First-principles data

HSE06 hybrid DFT run on tetragonal FeCoNi3 intermetallic (I4mm), (100)-oriented surface, 6.1 Å film finished: largest local spin magnetic moment μ_spin = 3.344 μ_B